Calculated properties

formula, symmetry, system, theory, remark, result
MgLa₂SiO₆, R3̄, -, HSE, -, calculated energy gap 5.42 eV
ordered In₀.₅Al₀.₅As₀.₇₅P₀.₂₅, Amm2, -, mBEEF, -, calculated energy gap 1.39 eV
ordered K₂Se₀.₅Te₀.₅, R3̄m, -, GGA-PBEsol, doubtful: two programs disagree under PBEsol, orientationally averaged effective hole mass (harmonic average) 3.227 m_e
ordered Sc₀.₄Ga₀.₆N, Imm2, -, DD-r2SCANH, -, calculated smallest valence-to-conduction band gap at the same k-point 4.111 eV
Ti₂N₂S, I4/mmm, -, SG4, -, K0 145 GPa
ordered Mg₀.₂₅Zn₀.₇₅Se₀.₇₅Te₀.₂₅, Amm2, -, GGA-PBEsol, without LO-TO splitting, highest phonon wavenumber at q = 0 (without LO–TO splitting) 284 1/cm
Ni3InSn2, P6/mmm, -, HSE, without LO-TO splitting, highest phonon wavenumber at q = 0 (without LO–TO splitting) 257 1/cm
HgZn₂SeTe₂, Imm2, -, r²SCAN, -, orientationally averaged effective hole mass (harmonic average) 0.165 m_e
Sr₂PdCuN, P4/mmm, -, PET-MAD-S 1.6 (machine-learned potential), -, elastic tensor component C44 26.03 GPa; VRH Poisson's ratio 0.263; polycrystalline longitudinal sound velocity 4.545 km s⁻¹; polycrystalline shear wave velocity 2.578 km s⁻¹; Debye temperature from elastic wave velocities 310.7 K
FrAgCu₂Se₂, C2/m, "+2% equibiaxial strain in (010), other strain components zero", GGA-PBEsol, -, "minimum optical phonon frequency ω_min at the Γ point (imaginary modes negative) 36.29 1/cm; relative permittivity εr (electronic contribution, averaged over directions) 5.266; static refractive index n(0) averaged over directions 2.295"
SrSnBr₆, Fm3̄m, -, HSE, without LO-TO splitting, highest phonon wavenumber at q = 0 (without LO–TO splitting) 201 1/cm
W₂Ta, Cmmm, -, BLYP, -, density of states within about 0.2 eV of the Fermi energy 0.435 states/eV per atom